Computed values

WBe2C2 (P6_3/mmc, #194), no spin by hybrid DFT (HSE06) → calculated Eg 0.37 eV
Ba4GaAl5WO16 (I-4m2), (213) surface by DFT (r2SCAN) (remark: perhaps lowered by a distortion) → surface formation energy 1.19 J/m²
LaTe2S (I4_1/amd, #141) by r2SCAN+rVV10 → formation energy per atom -1.50 eV per atom
FeTi6TaO16 (C2/m) by r2SCAN+U → density ρ 5.08 g/cm^3, formation energy ΔEcp relative to the most competing phases 15 meV per atom
Hf2IrPtSnBi (Pmm2, #25) by DFT (r2SCAN) → density ρ 13.67 g/cm^3, formation energy ΔEcp relative to the most competing phases 6 meV per atom, cohesion energy 6.07 eV per atom
MgMn4S5 (I4/mmm) by DFT (r2SCAN) → incompressibility 83 GPa
Cs2BaIr (Cmcm, #63), (001) surface by r2SCAN+rVV10 → E_vac − EF 1.93 eV
chalcopyrite copper aluminum selenide by r2SCAN+rVV10 → shear modulus μ 31 GPa, Young modulus 82 GPa